First-principles data

Crystal, Symmetry, System, Method, Remark, Result
Sc3Pd2PtIn3, P-62m, -, r²SCAN, -, platinum electric field gradient (V_zz) 16.6 ×10²¹ V/m²; (V_xx − V_yy)/V_zz at the Pt site 0.00
normal spinel Mg2TiO4, Fd-3m, O vacancy, DD-RSH-CAM, -, E_CBM - E(0/-) 1.26 eV
MnAuGa, P6̄m2, -, r2SCAN + spin-orbit coupling, -, magnetic anisotropy energy density -0.70 MJ/m³; magnetocrystalline energy -0.22 meV per magnetic atom
Ni₄Pt₄Cu, I4/mmm, -, r2SCAN + spin-orbit coupling, -, magnetic anisotropy energy density -7.36 MJ/m³; magnetocrystalline energy -1.4 meV per magnetic atom
Ba5TaN4F2, Amm2, -, r2SCAN shifted to the HSE06 gap, -, calculated absorption onset relative to the band gap 0.23 eV; direct absorption edge (α = 10 μm⁻¹) 1.23 eV; α_dir(589 nm) 4.0 per μm; limiting efficiency of a 0.5-micrometre-thick solar cell based on the direct absorption spectrum 24.2 %
ZnS₂O₆F₂, P3̄, at T = 300 K, r2SCAN+rVV10, -, lattice thermal conductivity along the a axis within a single 100 nm grain 2.1 W/m-K; intragranular κ_lat along the b axis (grain size 100 nm) 2.1 W/m-K; lattice thermal conductivity along the c axis within a single 100 nm grain 0.72 W/m-K
Ti₂CrIr, P4/mmm, Ir-193 Mossbauer data, r²SCAN, -, ΔE_Q(Ir) -2.44 mm/s; iridium electric field gradient (V_zz) -15.8 ×10²¹ V/m²; (V_xx − V_yy)/V_zz at the Ir site 0.00
Y₄AuInO, Cmcm, -, r²SCAN, -, gold electric field gradient (V_zz) 47.5 ×10²¹ V/m²; (V_xx − V_yy)/V_zz at the Au site 0.05; absolute value of eQV_zz/h at the gold nucleus 629 MHz; highest NQR transition frequency for Au 314 MHz
KCr(SeO₄)₂, C2/m, -, r2SCAN + spin-orbit coupling, -, chromium orbital moment m_orb for the [−0.43 0.14 1] spin direction -0.028 Bohr magnetons; chromium orbital moment m_orb for the [1 −0.41 0.57] spin direction -0.027 Bohr magnetons
CsCoUS₃, Cmcm, -, r2SCAN+rVV10, -, centre of gravity of the occupied U 5f states with respect to the Fermi energy -1.02 eV; S 3p orbital occupancy per atom 4.6; centre of gravity of the occupied S 3p states with respect to the Fermi energy -3.85 eV
Li₄MnCl₆F, I4̄m2, -, r2SCAN + spin-orbit coupling, -, local orbital moment on Mn for spin quantisation along the c axis -0.008 Bohr magnetons; orbital moment μ_L of Mn for spins parallel to the a axis 0.004 Bohr magnetons
Y₅ScN₆, C2/m, "point defect V(N), crystallographic position 8j, x/a = 0.24, y/b = 0.34, z/c = 0.75", HSE, -, E(3+/2+) - E_VBM 0.30 eV; E_CBM - E(3+/2+) 0.76 eV
V6CoAs, Pm-3, -, r²SCAN, -, Curie–Weiss temperature -20 K
Ir3Ge7-type trimolybdenum heptaantimonide, -, -, vdW-DF-cx, -, ΔE_f -0.03 eV atom⁻¹
rubidium disilicate, C2/c, conduction-band electrons, r2SCAN + spin-orbit coupling, -, thermopower at 300 K for a doping level of 1e+20 cm⁻³ -66 μV/K
yttrium monoaluminate perovskite, -, "point defect Eu(Y), growth conditions giving the lowest defect formation energy", r2SCAN with HSE06 band edges, -, defect formation energy of the 0 charge state for E_F at the valence band edge 0.12 eV
Al₂O₃/InAlAs₂, -, -, r²SCAN, a learned potential made the glass; this method failed its lab check, density ρ of the insulating film 3.015 g cm⁻³; high-frequency dielectric constant of the insulator 2.713
NaBiVCl₆, P3̄1c, -, r2SCAN + spin-orbit coupling, -, magnetic anisotropy energy density -0.26 MJ/m³; magnetocrystalline energy -0.37 meV per magnetic atom
cubic NiAl(110)/SiO₂(100) (I4̄2d) stack, -, -, r2SCAN+rVV10, this method failed a lab check: work of separation, interface separation energy 1.33 J/m²
Rh(001) on LiAlO2(100) (γ-LiAlO2 structure), -, -, r2SCAN+rVV10, this method failed a lab check: a work of adhesion's change between two substrates, work of interfacial separation per unit area 1.05 J/m²; metal–substrate work of adhesion W_a (not exceeding 2σ_metal) 1.05 J/m²
Hg(IO3)2, P21, -, r2SCAN+rVV10 and r2SCAN, -, hole polaron effective mass 7.9 mₑ
BaIrIn₄, Pmma, -, HSE06 + spin-orbit coupling, -, "thermopower S (undoped, b direction, 300 K) 2 μV/K; thermopower S (undoped, b direction, 600 K) 5 μV/K"
La₂FeN₂, I4/mmm, -, r2SCAN + spin-orbit coupling, -, local orbital moment on La for spin quantisation along the c axis -0.004 Bohr magnetons; orbital moment μ_L of La for spins parallel to the a axis -0.007 Bohr magnetons
Ag₁₄AuAl, Amm2, -, r²SCAN, -, gold electric field gradient (V_zz) -3.65 ×10²¹ V/m²; (V_xx − V_yy)/V_zz at the Au site 0.03; absolute value of eQV_zz/h at the gold nucleus 48.3 MHz; highest NQR transition frequency for Au 24.1 MHz; (V_xx − V_yy)/V_zz at the Al site 0.08